Calculated properties

Q: What does PBEsol give for RhPdTi2La (I4mm)?
A: The energy of formation is -0.54 eV/atom.